Simulation summary

[PBEsol on r2SCAN geometries] amorphous HfO2 sandwiched between TaN(001) electrodes with 4.8 additional O atoms/nm², model's 7 Hf atoms bonded to eight O in the amorphous HfO2 in a stack (remark: atoms' shifts narrowly missed their lab check; one small model of the interface; the stack has a lower, rebuilt form; the shift's zero is unsure by a few tenths of an eV; the frozen core made Hf's shifts 21% too large in test molecules): average Hf 4f binding energy shift without final-state screening, with zero at the mean line in amorphous HfO2 at a distance of 3 to 5.5 Å from the metal = -0.02 eV, minimum initial-state Hf 4f core-level shift relative to the mean line in amorphous HfO2 3 to 5.5 Å from the metal = -0.33 eV, max. initial-state Hf 4f BE shift vs. the mean BE in a-HfO2, 3–5.5 Å from the metal = 0.30 eV